Computed values

BeCd2Se3 (space group P3m1)
functional: r²SCAN+D3(BJ)-ATM
m<sub>h</sub>* (harmonic average over directions): 0.357 m₀

PtCs<sub>2</sub>I<sub>2</sub>Br<sub>2</sub> (space group No. 25)
functional: DFT (LDA)
remark: doubtful
m<sub>h</sub>* (harmonic average over directions): 3.003 m₀